First-principles data

crystal & symmetry & theory & remark & result & expt. \\
\hline
monoclinic KTiTaO$_5$ & #12 & DFT-r2SCAN & - & volume per atom 14 Å^3/atom & - \\
orthorhombic KCu$_4$S$_4$ & #44 & DFT-r2SCAN & - & net spin moment 0.0 μB/atom & - \\
rhombohedral Li$_3$AgF$_5$ & #167 & DFT-r2SCAN & - & net spin moment 0.0 μB/atom & - \\
cubic Nb$_6$InSn & #200 & DFT-PBE & - & volume per atom 19 Å^3/atom & - \\
tetragonal Cs$_2$CaI$_2$Cl$_2$ & #139 & DFT-r2SCAN & - & net spin moment 0.0 μB/atom & - \\
monoclinic BiBeCl$_5$ & #15 & r²SCAN+rVV10 & - & net spin moment 0.0 μB/atom & - \\
rhombohedral HgHfSe$_2$ & #166 & r²SCAN+rVV10 & - & calculated density 8.33 g/cm3; energy relative to the most stable decomposition products 45 meV/atom; cohesive energy of the solid 4.32 eV per atom & - \\
LiCr2O4 & P2/m & r²SCAN+U & - & calculated band gap E$_g$ 0.0 eV & - \\
tetragonal Pd$_2$ZnAl & #123 & DFT-r2SCAN & - & volume per atom 14 Å^3/atom & - \\
tetragonal GdMg$_8$Ru & #123 & DFT-r2SCAN & the magnetic order is undecided & net spin moment 0.0 μB/atom & - \\
rhombohedral Ba$_4$Cu$_3$ReO$_{12}$ & #166 & DFT-PBEsol & - & net spin moment 0.0 μB/atom & - \\
orthorhombic RbTl$_2$NbO$_4$ & #44 & r²SCAN+rVV10 & - & net spin moment 0.0 μB/atom & - \\
rhombohedral EuPdPt$_2$ & #166 & DFT-r2SCAN & - & volume per atom 19 Å^3/atom & - \\
tetragonal NaBiS$_2$ & #141 & r²SCAN+rVV10 & - & volume per atom 23 Å^3/atom & - \\
monoclinic YRh$_2$H$_6$ & #12 & DFT-r2SCAN & - & shear modulus μ 23 GPa; Young's modulus E 64 GPa & - \\
tetragonal KBa$_2$GaSe$_4$ & #121 & DFT-HSE06 & - & calculated E$_g$ (direct) 2.92 eV & - \\
orthorhombic LiBO$_2$ & #33 & DFT-r2SCAN & - & shear modulus μ 123.4 GPa; Young's modulus E 298 GPa & - \\
triclinic BePdF$_6$ & #2 & r²SCAN+rVV10 & - & volume per atom 11 Å^3/atom & - \\
gamma-CuI & F-43m & DFT-r2SCAN & - & calculated density 5.79 g/cm3; energy relative to the most stable decomposition products 22 meV/atom; cohesive energy of the solid 2.77 eV per atom & density 5.62 g/cm³ (288 to 298 K), cohesive energy 2.65 eV per atom \\
CaGdAgF6 & P-6 & DFT-r2SCAN & the magnetic order is undecided & site magnetic moment (max.) 6.88 Bohr magnetons; J$_s$ 0.00 T; energy by which FM order is favored over the best competing order 0.0 meV per magnetic atom & - \\
tetragonal MoCr$_2$Si$_6$ & #139 & DFT-r2SCAN & - & net spin moment 0.0 μB/atom & - \\
monoclinic LiGa$_2$BrCl$_6$ & #5 & r²SCAN+rVV10 & - & volume per atom 28 Å^3/atom & - \\
cubic Na$_2$MgRuH$_6$ & #225 & DFT-r2SCAN & - & formation energy -0.3 eV per atom & - \\
Cs2Cu2HfTe4 & P42/mcm & DFT-PBE & - & calculated density 5.75 g/cm3; cohesive energy of the solid 3.47 eV per atom & - \\
rhombohedral NiMn$_2$VO$_6$ & #146 & r²SCAN+rVV10 & - & site magnetic moment (max.) 3.35 Bohr magnetons; J$_s$ 0.85 T; absolute DOS spin polarization at E$_F$ 100 %; energy by which FM order is favored over the best competing order -47 meV per magnetic atom & - \\
Ti2Cl & P-3m1 & rev-vdW-DF2 & - & calculated density 4.02 g/cm3; energy relative to the most stable decomposition products 89 meV/atom; N(E$_F$) 1.02 per eV per atom & - \\
KBiCl2F6 & P63/mmc & a fit to the RPA's screening (on r²SCAN's bands) & - & range-separation parameter of the model dielectric function 1.32 Å⁻¹ & - \\
orthorhombic CuHgSeI & #51 & HSE06+D3 & - & formation energy -0.3 eV per atom & - \\
triclinic AlVO$_4$ & #2 & DFT-PBEsol & - & volume per atom 12 Å^3/atom & - \\
tetragonal LiCaVO$_4$ & #82 & r²SCAN+U & - & calculated density 3.14 g/cm3; energy relative to the most stable decomposition products 41 meV/atom & - \\
rhombohedral K$_2$Ir$_3$Te$_6$ & #148 & r²SCAN+rVV10 & - & formation energy -0.5 eV per atom & - \\
tetragonal V$_8$N & #136 & DFT-r2SCAN & - & net spin moment 0.0 μB/atom & - \\